First-principles data

| formula | space group | case | functional | remark | result |
|---|---|---|---|---|---|
| TaRhNiCu | I-4m2 | (100) surface, 5.7 Å film | HSE12s | - | calculated VBM–CBM gap 0.00 eV |
| BaNiF₆ | - | slab model of the (112̄0) surface, about 11 Å thick, with Br for the outermost F | hybrid DFT (HSE06) | doubtful: the run may have ended in a false, metastable or unconverged electronic or spin state | magnetic moment per atom 0.21 μ_B/atom |
| Ti6Mo2AlCo3 | Cmmm | - | optPBE-vdW | doubtful: it includes the strain energy of another functional's geometry | ΔHf -0.30 eV atom⁻¹ |
| U₂ReAl₃ | P6₃/mmc, #194 | - | DFT (r2SCAN) | - | magnetic moment per atom 0.84 μ_B/atom |